PBEsol on HSE06 geometries gives a calcium–copper defect pair (Ca_{Al}–Cu_{i}) in corundum (Al2O3) (charge +2, spin 1, about C1 symmetry, nucleus: Cu with 6 O at 1.87 to 1.92 Å and 1 Al at 2.27 Å, part of the defect and with the most spin) (remark: transition-metal guests' couplings missed their lab check; the orbital term is left out, and may be large) an axial ⁶³Cu hyperfine coupling b (A∥ = a + 2b) of -8.48 MHz.